* SnPb3C2Ge2(11-20) (P3m1, no. 156), film thickness 10.3 Å: r2SCAN meta-GGA near-Fermi-level density of states (DOS, window half-width ≈ 0.2 eV) 0.275 states/eV per atom
* Ti4AgCu (P4/mmm): r²SCAN+rVV10 near-Fermi-level density of states (DOS, window half-width ≈ 0.2 eV) 0.550 states/eV per atom
* PtNiSi2(010) (Pmc21, no. 26), film thickness 5.8 Å: AM05 near-Fermi-level density of states (DOS, window half-width ≈ 0.2 eV) 0.632 states/eV per atom
* Mg, slab cut parallel to the (10-11) plane, slab thickness of about 11 Å: PBE+D3(BJ) near-Fermi-level density of states (DOS, window half-width ≈ 0.2 eV) 0.436 states/eV per atom
* NaCl-type LaTe(001), film thickness 6.4 Å: PBE+D3(BJ) near-Fermi-level density of states (DOS, window half-width ≈ 0.2 eV) 0.541 states/eV per atom
* NiFe, slab cut parallel to the (101) plane, roughly 10 Å in thickness, a {111} face of the cubic parent, outermost iron substituted with ruthenium: r2SCAN meta-GGA near-Fermi-level density of states (DOS, window half-width ≈ 0.2 eV) 0.679 states/eV per atom, spin polarization near EF -30.38 %, maximum local spin moment 3.082 μ_B
* beta-tin Si(001) (I41/amd, no. 141), film thickness 10.6 Å: DFT-LDA (remark: doubtful) near-Fermi-level density of states (DOS, window half-width ≈ 0.2 eV) 0.340 states/eV per atom
* HfTa2O6 (P-3m1), (10-10) surface, 9.4 Å film: r2SCAN meta-GGA near-Fermi-level density of states (DOS, window half-width ≈ 0.2 eV) 0.407 states/eV per atom